LDA predicts that MnZnTe₂ (No. 115) (remark: not the ground state) has an average v_F of 2.364 10⁵ m/s and a maximum local spin moment of 4.052 μB. revPBE predicts that beta-CuPd (ε_biax = +1% in the (001) plane) has an average v_F of 3.702 10⁵ m/s and an E_strain of 0.554 meV atom⁻¹. LDA predicts that Ti₂SiGe (No. 187) has an average v_F of 3.009 10⁵ m/s. r²SCAN predicts that hcp nickel (No. 194) (remark: doubtful) has an average v_F of 2.719 10⁵ m/s. LDA gives Se (selenium) (No. 55) (remark: doubtful) an average v_F of 11.53 10⁵ m/s. GGA-PBE gives TiRu (No. 221) (keeping the ZrRu lattice) (remark: doubtful) an average v_F of 4.975 10⁵ m/s. r²SCAN gives Pd₂ScHg (No. 225) (keeping the Pd₂AuHg lattice) (remark: doubtful) an average v_F of 6.419 10⁵ m/s. GGA-PBE predicts that Heusler Co₂MnSb (No. 225) has an average v_F of 4.280 10⁵ m/s and a maximum local spin moment of 3.342 μB. PW91 gives SnHfGe₂ (No. 115) an average v_F of 3.341 10⁵ m/s. GGA-PBE predicts that CsCl-type AgLi (No. 221) (remark: doubtful) has an average v_F of 8.931 10⁵ m/s. rev-vdW-DF2 predicts that AgCuIn₂ (No. 99) (remark: doubtful) has an average v_F of 9.861 10⁵ m/s. GGA-PBE gives FeCoPdNi (No. 99) (remark: doubtful) an average v_F of 2.545 10⁵ m/s. revPBE+D3(BJ) gives rock-salt mercuric oxide (No. 225) an average v_F of 3.145 10⁵ m/s and an energy relative to the Pnma phase of 114.8 meV atom⁻¹. WC gives HgZn2Sn (F-43m) (at 3 GPa) an average v_F of 11.66 10⁵ m/s. LDA gives HfZrN2 (P-6m2) (+1.5% biaxial strain in the (10-10) plane) (remark: doubtful) an average v_F of 4.727 10⁵ m/s. GGA-PBE gives Eu2OTe (R-3m) (+0.8% uniaxial strain along [11-20]) an average v_F of 1.450 10⁵ m/s, a maximum local spin moment of 6.600 μB, an E_strain of 0.155 meV atom⁻¹ and a uniaxial stress (+ tensile, − compressive) of 0.314 GPa. WC gives WC-type vanadium nitride an average v_F of 2.507 10⁵ m/s. PBE+D3(BJ) predicts that AuAlNCl (No. 160) (keeping the AgAlNCl lattice) (remark: doubtful) has an average v_F of 2.037 10⁵ m/s. GGA-PBEsol predicts that HfWSbP (No. 44) has an average v_F of 4.268 10⁵ m/s. r²SCAN predicts that Co₂NF (No. 115) has an average v_F of 2.412 10⁵ m/s. r²SCAN predicts that CoSe (cobalt(II) selenide) (No. 194) (remark: doubtful) has an average v_F of 2.953 10⁵ m/s. RPBE gives B2 CdAu (No. 221) (remark: doubtful) an average v_F of 15.06 10⁵ m/s. GGA-PBEsol gives Nb₂SiS (No. 44) (keeping the Nb₂GeS lattice) an average v_F of 3.152 10⁵ m/s. PBE+D4 gives As (arsenic) (No. 221) an average v_F of 16.35 10⁵ m/s. SCAN predicts that simple cubic antimony has an average v_F of 16.60 10⁵ m/s. LDA (VWN) predicts that ZnGeN₂ (zinc germanium nitride) (No. 187) has an average v_F of 3.406 10⁵ m/s. SCAN predicts that Ti₂Ag (No. 139) (at 1.5 gigapascals) has an average v_F of 3.779 10⁵ m/s. GGA-PBEsol predicts that CoAgZn2 (P4/mmm) (+1% biaxial strain in the (001) plane) has an average v_F of 5.079 10⁵ m/s. GGA-PBE predicts that ZrN (zirconium nitride) (No. 194) (ε_biax = +3% in the (0001) plane) (remark: doubtful) has an average v_F of 4.497 10⁵ m/s. GGA-PBEsol predicts that hcp Ir (P63/mmc) (at 20 GPa) (remark: doubtful) has an average v_F of 5.795 10⁵ m/s. PBEsol+SOC predicts that TiWN₂ (No. 187) (ε_biax = +1% in the (0001) plane) has an average v_F of 2.601 10⁵ m/s. r2SCAN+rVV10 predicts that AuIn (No. 225) (remark: doubtful) has an average v_F of 14.14 10⁵ m/s.